Calculated properties

r2SCAN run on VNiIr (Cm) finished: elastic constant (C46) = 8.2 GPa
r2SCAN+rVV10 run on NaNpPo2 (R-3m), 237Np Mössbauer spectrum finished: isomer shift against NpAl2 (Np) = 25 mm/s
HSE06 run on C16H8F6O2 (P21/c) finished: computed band gap = 3.10 eV
r2SCAN+rVV10 run on KAgS (Pnma) finished: volume = 30.5 Å³ per atom
r2SCAN run on Pr3Ni6Si2 (Im-3m) finished: bulk modulus = 111 GPa
r2SCAN+U shifted to the HSE06 gap run on silver cadmium iron fluoride (AgCdFeF6) (P42nm) finished: refractive index at 589 nm (across c) = 1.64, refractive index at 589 nm (along c) = 1.65
r2SCAN run on nickel rhodium boride (NiRh3B2) (C2/m) finished: volume = 11.3 Å³ per atom
r2SCAN + SOC run on C9H7IN2O (P-1) finished: r2SCAN gap with the coupling = 2.98 eV
r2SCAN run on intermetallic W2Co3Rh3 (Pm) finished: largest spin moment within a sphere = 1.56 μB
HSE06 run on scheelite-type UGeO4 finished: computed band gap = 3.07 eV
r2SCAN run on intermetallic Ca2ZnAl2 (Immm) finished: nearest neighbours (Zn–Al) = 2.60 Å, nearest neighbours (Ca–Al) = 3.23 Å
r2SCAN run on lanthanum dicyanamide (Cmcm) finished: electron mass (along a) = 0.97 m_e, electron mass (along b) = 1.7 m_e, electron mass (along c) = 1.8 m_e
r2SCAN run on intermetallic MgAg6Zn12 (R-3m) finished: interband ε2 (0.5 eV) = 73, interband ε2 (0.75 eV) = 49, interband ε2 (1 eV) = 36, interband ε2 (1.25 eV) = 32, interband ε2 (1.5 eV) = 40, interband ε2 (2 eV) = 33
r2SCAN run on Y2Au2Pb (P42/mnm) finished: electrons per atom (filled shells, Pb 6p) = 2.9, band centre from the Fermi level (filled shells, Pb 6p) = -2.58 eV
r2SCAN run on intermetallic Y3PdCu2 (P4/mmm) finished: interband ε2 (3 eV) = 6.1, interband ε2 (5 eV) = 8.9
r2SCAN run on intermetallic ScZr2Fe3 (P4/mmm) finished: nearest neighbours (Zr–Fe) = 2.74 Å, nearest neighbours (Sc–Fe) = 2.81 Å
r2SCAN+U run on cesium chromium molybdenum fluoride (CsCrMoF6) (C2/c) finished: field gradient Vzz (Cs) = -11.1 ×10²¹ V/m², field gradient's asymmetry (Cs) = 0.08, quadrupole coupling size (Cs) = 0.922 MHz, highest NQR line (Cs) = 0.197 MHz, field gradient Vzz (Cr) = -7.12 ×10²¹ V/m², field gradient's asymmetry (Cr) = 0.25
r2SCAN+rVV10 run on cesium neptunium sulfide (Cs5NpS6) (C2/m) finished: electrons per atom (filled shells, Cs 5p) = 5.9, band centre from the valence band top (filled shells, Cs 5p) = -7.96 eV, electrons per atom (filled shells, Np 6d) = 3.0, electrons per atom (filled shells, Np 5f) = 3.9, band centre from the valence band top (filled shells, Np 5f) = -1.11 eV, electrons per atom (filled shells, S 3p) = 4.7
r2SCAN+U shifted to the HSE06 gap run on MgMn6Nb4O18 (P3) finished: refractive index at 589 nm (across c) = 2.48, refractive index at 589 nm (along c) = 2.21
r2SCAN run on scandium sulfide (Sc2S) (P63/mmc) finished: mean Bader basin volume (Sc) = 19.0 Å³, mean Bader basin volume (S) = 24.2 Å³
r2SCAN+rVV10 run on Ba6Sb2PN (P21/c) finished: mean electron effective mass = 0.75 electron masses
r2SCAN run on intermetallic VRhPt4 (Cmc21) finished: resistivity times mean free path along worst axis = 14.6 ×10⁻¹⁶ Ω m², spin polarisation of current = -2 %
r2SCAN run on intermetallic Y2ZnAl2 (Immm) finished: absorption of a small sphere in water (400 to 700 nm) = 18 μm²/μm³, absorption of a small sphere in water (700 to 1350 nm) = 5.4 μm²/μm³
r2SCAN run on intermetallic Y3HfFe8 (R3m) (remark: metallic, and in good metals electrons carry most of the heat) finished: bulk over shear modulus = 2.29, longitudinal sound speed = 4.82 km/s, transverse sound speed = 2.53 km/s, mean sound speed = 2.83 km/s, Debye temperature = 334 K, minimum lattice thermal conductivity = 0.87 W/(m K)